DFT results

We ran PBEsol on a (100)-oriented Cr3 Mo1 Rh4 surface (space group I4/mmm, tetragonal) (3.7 Å slab) (remark: not the ground state) and found that its average nearest-neighbor distance is 2.512 Å, its film thickness t from the outermost nuclear positions is 2.011 Å and its closest atom–atom distance is 2.425 Å.

We ran PBEsol on a (010) film of Co2 Hf2 Zn1 (approximately 10 Å thick, indexed in the ordered unit cell, with Ni on the outermost Co sites) and found that its average nearest-neighbor distance is 2.406 Å, its thickness d from the bottommost to the topmost atom is 9.727 Å and its substituent–host nearest-neighbor distance in the film is 2.212 Å.

We ran r2SCAN on the (010) surface of La3Ni4Si2 (space group C2/m) (6.0 Å film) and found that its average nearest-neighbor distance is 2.457 Å, its film thickness t from the outermost nuclear positions is 4.267 Å and its closest atom–atom distance is 2.170 Å.

When the (100) surface of Sn5Se5S (space group C2/m) (12.2 Å film) is calculated with r2SCAN, the average nearest-neighbor distance is 2.694 Å, the film thickness t from the outermost nuclear positions is 10.90 Å and the closest atom–atom distance is 2.593 Å.

We ran r2SCAN on the (100) surface of MoNi2Si2 (space group P4/mbm) (13.4 Å film) and found that its average nearest-neighbor distance is 2.374 Å, its film thickness t from the outermost nuclear positions is 12.17 Å and its closest atom–atom distance is 2.256 Å.

When a (110)-oriented Al3 Co1 Pd2 surface (space group P4/mmm, tetragonal) (6.2 Å slab) is calculated with PBEsol, the average nearest-neighbor distance is 2.513 Å, the film thickness t from the outermost nuclear positions is 4.249 Å and the closest atom–atom distance is 2.371 Å.

We ran r2SCAN on a (010)-oriented Au3 Pd4 Sn2 surface (space group C2/m, monoclinic) (6.2 Å slab) and found that its average nearest-neighbor distance is 2.735 Å, its film thickness t from the outermost nuclear positions is 4.280 Å and its closest atom–atom distance is 2.676 Å.

We ran r2SCAN on a (10-10)-oriented Al3 Rh1 Sc3 Sn2 surface (space group P-62m, hexagonal) (12.0 Å slab) and found that its average nearest-neighbor distance is 2.688 Å, its film thickness t from the outermost nuclear positions is 10.41 Å and its closest atom–atom distance is 2.551 Å.